DFT results

PW91 gives CrFeZn2 (space group P4/mmm) (remark: not the ground state) a theoretical bandgap energy of 0.00 eV. In the lab, unstrained Sn3N4 (γ, spinel, Fd-3m) shows a band gap of 1.55 eV. LDA gives β-Sn3N4 (under biaxial strain of -1% in the (11-20) plane) a theoretical bandgap energy of 0.68 eV. PBE gives Ba2HgZnO4 (space group P4/mmm) a theoretical bandgap energy of 0.00 eV. r2SCAN predicts that TiNbN2 (space group P4/mmm) (+2.4% biaxial strain in (110), no Poisson relaxation) has a theoretical bandgap energy of 0.00 eV.